{"formula": "the reaction CH3C(CH2)N* + O* → CH3C(CH)N* + OH* on Ni(111)", "xc": "RPBE//rev-vdW-DF2", "remark": "not checked against measurements", "ΔrE for separately adsorbed species [eV]": 0.27}
{"formula": "alpha-quartz SiO2", "sg": "P3221", "case": "N on O's site next to interstitial Cu, charge +2, spin 1, about C1 symmetry, nucleus: O with 2 Si at 1.63 to 1.67 Å, 3.46 Å from the atom with the most spin", "xc": "HSE06", "isotropic ¹⁷O hyperfine constant A_iso [MHz]": -9.30, "axial component of the ¹⁷O hyperfine tensor, (A∥ − A_iso)/2 [MHz]": -2.27, "spin density integrated over the atom's Voronoi cell [electrons]": 0.021, "s-orbital spin population in the atom's PAW sphere [electrons]": 0.002, "p-projected spin magnetization within the atom's PAW sphere [electrons]": 0.019}
{"formula": "amorphous indium gallium zinc oxide with an atomic ratio of In:Ga:Zn = 1:1:4", "case": "Zn atom (bonded to 4 O; 2.93 Å from the defect) at interstitial H (charge +1; as a hydroxyl; nearest metals Ga at 2.5 Å, Zn at 2.5 Å, Zn at 2.5 Å, Zn at 2.6 Å and Zn at 2.9 Å)", "xc": "LAK on r2SCAN geometries", "remark": "such values missed their lab check; a learned potential made the glass", "C_Q(⁶⁷Zn) [MHz]": -17.0}
{"formula": "MoH2Cp2 adsorbed on Mo/N-terminated β-Mo2N(001)", "xc": "detailed balance with unit sticking on rev-vdW-DF2", "remark": "this method missed its lab check on binding energies", "log10 k_des (s⁻¹) at 200 °C": -23.7, "log10 k_des (s⁻¹) at 300 °C": -16.4, "log10 k_des (s⁻¹) at 400 °C": -11.2}
{"formula": "decomposition of adsorbed TaNI₂ to adsorbed TaNI and adsorbed I on the nitrogen-terminated (101̄1) face of ε-TaN", "xc": "harmonic transition-state theory on RPBE//rev-vdW-DF2", "remark": "an earlier saddle may be higher", "log10 k_fwd (s⁻¹) at 200 °C": 10.0, "log10 k_fwd (s⁻¹) at 300 °C": 10.4, "log10 k_fwd (s⁻¹) at 400 °C": 10.6, "300 °C reverse rate constant per site at unit coverages, log10(k/s⁻¹)": 9.2}
{"formula": "clean monoclinic HfO₂(001)", "case": "ordered monolayer of the carboxylic acid C7H6O2 (R-COOH → RCOO* + H*, R = phenyl, H* on a surface anion), molecular coverage 2.53 nm⁻², 2 per periodic cell", "xc": "rev-vdW-DF2", "remark": "this kind of calculation missed its lab check; such changes were mostly too negative; includes a rearrangement of the surface", "work function shift ΔΦ on coating (vacuum-level step, excluding band bending) [eV]": -2.03}
{"formula": "adsorbed SiH₂I₂ on Cu(111)", "xc": "rev-vdW-DF2", "remark": "this method missed its lab check on binding energies; an adsorbate has partly split; some starts fell apart, so it may be short-lived", "Gibbs adsorption energy within the harmonic approximation at 200 °C and 10 Pa [eV]": -0.85, "Gibbs adsorption energy within the harmonic approximation at 300 °C and 10 Pa [eV]": -0.61, "Gibbs adsorption energy within the harmonic approximation at 400 °C and 10 Pa [eV]": -0.36}
{"formula": "alpha-Al2O3", "sg": "R-3c", "case": "C on O's site next to a vacancy of O, charge +1, spin 1/2, about C1 symmetry, nucleus: Al with 5 O at 1.84 to 2.06 Å and 1 C at 2.08 Å, 2.08 Å from the atom with the most spin", "xc": "PBEsol on HSE06 geometries", "remark": "the isotropic part lacks core polarization", "isotropic component of the aluminum-27 hyperfine interaction [MHz]": 77.1, "²⁷Al anisotropic hyperfine constant b (A∥ = a + 2b) [MHz]": 7.74}
{"formula": "gas-phase dissociation MoCp(CO)2 → Mo(CO)2 + Cp", "xc": "PBE0-D3(BJ)//ωB97X-D3(BJ)", "remark": "not checked against measurements; a ground state's spin is unsure", "ΔE_diss(0 K) [eV]": 4.32}
{"formula": "diamond cubic silicon", "case": "nearest-neighbor C_Si–V_Si pair, charge -1, Cs symmetry, local vibrational mode: the highest of 2", "xc": "r²SCAN", "¹²C→¹³C isotope shift of the harmonic frequency for the defect's C atom [cm^-1]": -24.8}
{"formula": "Al₀.₂₅Ga₀.₇₅N/GaN(0001) with the Al₀.₂₅Ga₀.₇₅N coherently strained to the substrate", "case": "N atom (bonded to 1 H at 1.00 Å and 3 Ga at 1.95 to 1.96 Å; bonded to the added H; 1.2 Å into the GaN from the interface at the N face (000-1) of GaN) at interstitial H (charge +1; 0.2 Å into the GaN from the interface at the N face (000-1) of GaN) in a stack", "xc": "HSE06 ΔSCF", "remark": "atoms' shifts narrowly missed their lab check; one small model of the interface; the alloy is an ordered stand-in", "N 1s CLS vs. the mean BE in the defect-free GaN interior [eV]": 1.22}
{"formula": "Hf vacancy on Si-terminated C49 HfSi2(021)", "case": "bulk-truncated surface", "xc": "PBEsol + transition-state theory with r2SCAN vibrations", "remark": "the same calculation in r2SCAN missed its lab check on pure metals' adatoms; its lowest form is Si vacancy plus Hf vacancy plus Si adatom; a lower path may exist; a lower form of the defect may exist; another, rearranged cut of this plane is lower; this ideal face wouldn't be stable in equilibrium", "log10 of the in-plane defect diffusivity perpendicular to [100] in cm²/s at 300 °C": -31.1, "log10 surface mass diffusivity δD [cm³/s], stoichiometric crystal, across [100], 100 °C": -69.9, "log10 surface mass diffusivity δD [cm³/s], stoichiometric crystal, across [100], 300 °C": -48.1, "log10 surface mass diffusivity δD [cm³/s], stoichiometric crystal, across [100], 400 °C": -42.1}